DFT results

Crystal; Case; Method; Remark; Initial-state Ga 1s binding-energy shift (relative to its element's mean in the defect-free film) [eV]; Initial-state Ga 1s binding-energy shift (relative to the same atom without the defect) [eV]
a-InGaZnO₄ cooled at a rate of 270 × 10¹² K/s; "Ga atom (neighbours O at 1.87, 1.90, 1.94 and 2.04 Å; H at 1.70 Å; nearest metal Ga at 3.04 Å; 1.7 Å from the defect) at an O vacancy holding two H (charge 0; as two H on metals; the missing O was bonded to 2 In and 2 Ga; nearest metals Ga at 1.8 Å, In at 2.1 Å, Ga at 2.4 Å, In at 2.5 Å and In at 3.6 Å)"; r2SCAN meta-GGA; "not checked against measurements; a learned potential made the glass; with the core hole its sign may differ"; 0.47; 0.40